Calculated properties

With DFT-PBEsol, we obtain for USn (space group No. 141) a net magnetic moment of 1.20 μB/atom.